crystal	space group	system	theory	remark	result	experiment
rhombohedral NbRu$_{11}$	R32, No. 155	-	r2SCAN+rVV10	-	electronic density of states near the Fermi level (within about 0.4 eV) 0.907 states/eV per atom	-
hexagonal TaNbN$_{2}$	P$\bar{6}$, No. 174	ε_[0001] = +1%, uniaxial	DFT (PBEsol)	-	electronic density of states near the Fermi level (within about 0.4 eV) 0.130 states/eV per atom; energy relative to the unstrained structure 1.947 meV/atom; uniaxial stress (tension positive) 5.594 GPa	-
trigonal CsW$_{3}$Cl$_{9}$	P$\bar{3}$, No. 147	-	DFT (PBEsol)	doubtful: the average over energy may be far from the value at the Fermi level itself, and can even change the other way	electronic density of states near the Fermi level (within about 0.4 eV) 0.413 states/eV per atom	-
monoclinic W$_{2}$Ti$_{2}$SSe$_{7}$	Pm, No. 6	-	GFN1-xTB (tight binding)	-	electronic density of states near the Fermi level (within about 0.4 eV) 0.521 states/eV per atom	-
orthorhombic ReMoO$_{6}$	Cmmm, No. 65	under biaxial strain of -0.75% in the (100) plane	r2SCAN meta-GGA	doubtful	electronic density of states near the Fermi level (within about 0.4 eV) 0.213 states/eV per atom	-
cubic LiTi$_{2}$Te$_{4}$	Fd$\bar{3}$m, No. 227	-	TPSS	doubtful	electronic density of states near the Fermi level (within about 0.4 eV) 0.558 states/eV per atom; DOS spin polarization near E$_{F}$ 64.22 %	-
orthorhombic WCuAl$_{4}$	Cmme, No. 67	-	r2SCAN+SOC	-	electronic density of states near the Fermi level (within about 0.4 eV) 0.465 states/eV per atom	-
monoclinic Zr$_{3}$WGe$_{3}$Si$_{5}$	P2, No. 3	-	revPBE	-	electronic density of states near the Fermi level (within about 0.4 eV) 0.287 states/eV per atom	-
trigonal Ge$_{2}$SbInTe$_{5}$	P3m1, No. 156	-	DFT-LDA	-	electronic density of states near the Fermi level (within about 0.4 eV) 0.291 states/eV per atom	-
orthorhombic Ta$_{2}$W$_{3}$MoN$_{6}$	Amm2, No. 38	under uniaxial strain of +4.5% in the [010] direction, other dimensions fixed	DFT (PBEsol)	-	electronic density of states near the Fermi level (within about 0.4 eV) 0.491 states/eV per atom	-
W2MoReS8	P3m1	-0.8% biaxial strain in the (0001) plane	GFN1-xTB (tight binding)	doubtful: it relaxed to a cell whose proportions differ from the given one's by over 8%	electronic density of states near the Fermi level (within about 0.4 eV) 0.223 states/eV per atom; energy relative to the unstrained structure 1.561 meV/atom; average of the two in-plane principal stresses (tension taken as positive) -1.726 GPa	-
orthorhombic Ti$_{2}$RuIrO$_{8}$	Cmm2, No. 35	under uniaxial strain of -3% in the [010] direction, other dimensions fixed	DFT (PBE)	-	electronic density of states near the Fermi level (within about 0.4 eV) 0.418 states/eV per atom; DOS spin polarization near E$_{F}$ -1.30 %; largest on-site spin moment 0.333 μ_B; energy relative to the unstrained structure 14.93 meV/atom; uniaxial stress (tension positive) -14.83 GPa	-
monoclinic MnAu	C2/m, No. 12	under biaxial strain of -1.5% in the (100) plane, other dimensions fixed	DFT (PBEsol)	-	electronic density of states near the Fermi level (within about 0.4 eV) 0.781 states/eV per atom; largest on-site spin moment 3.394 μ_B; energy relative to the unstrained structure 7.850 meV/atom; average of the two in-plane principal stresses (tension taken as positive) -5.563 GPa	unstrained MnAu (phase not stated): ordered moment = 4.6 μB (for Mn, neutron diffraction)
Sb	P4/mmm	-	r2SCAN+rVV10	-	electronic density of states near the Fermi level (within about 0.4 eV) 0.481 states/eV per atom	-
tetragonal NiPtAg$_{2}$Cu$_{4}$	P4/mmm, No. 123	under biaxial strain of -1.2% in the (001) plane	r2SCAN meta-GGA	-	electronic density of states near the Fermi level (within about 0.4 eV) 0.369 states/eV per atom	-
Ru11Mo	Pmm2	-	WC	-	electronic density of states near the Fermi level (within about 0.4 eV) 0.855 states/eV per atom	-
hexagonal CoPt	P6$_{3}$/mmc, No. 194	(10$\bar{1}$0)-layered antiferromagnetic order	WC	-	electronic density of states near the Fermi level (within about 0.4 eV) 1.765 states/eV per atom; largest on-site spin moment 1.602 μ_B	CoPt (CuAuI type, P4/mmm): ordered moment = 1.6 μB (for Co, ordered)
α-RhBi$_{2}$	-	under biaxial strain of -3% in the (001) plane	LAK	-	electronic density of states near the Fermi level (within about 0.4 eV) 0.290 states/eV per atom	-
Chevrel-phase NaMo$_{6}$Se$_{8}$	-	under biaxial strain of +2% in the (10$\bar{1}$0) plane	DFT (PBEsol)	-	electronic density of states near the Fermi level (within about 0.4 eV) 0.528 states/eV per atom; energy relative to the unstrained structure 3.346 meV/atom; average of the two in-plane principal stresses (tension taken as positive) 1.550 GPa	-
tetragonal FeCu$_{3}$	P4/mmm, No. 123	-	DFT (PBEsol)	-	electronic density of states near the Fermi level (within about 0.4 eV) 1.023 states/eV per atom; largest on-site spin moment 2.676 μ_B	-
orthorhombic NbRu$_{3}$O$_{8}$	Cmmm, No. 65	-	revPBE	-	electronic density of states near the Fermi level (within about 0.4 eV) 0.597 states/eV per atom	-
TaIr2WO8	Cmm2	on the lattice of TaNb2WO8	DFT (PBE)	doubtful	electronic density of states near the Fermi level (within about 0.4 eV) 0.338 states/eV per atom	-
orthorhombic TiAl$_{2}$N$_{3}$	Pmmn, No. 59	-	DFT (PBE)	-	electronic density of states near the Fermi level (within about 0.4 eV) 0.167 states/eV per atom	-
hexagonal Ti$_{3}$C$_{2}$Ta	P6$_{3}$/mmc, No. 194	-	LAK	-	electronic density of states near the Fermi level (within about 0.4 eV) 0.571 states/eV per atom	-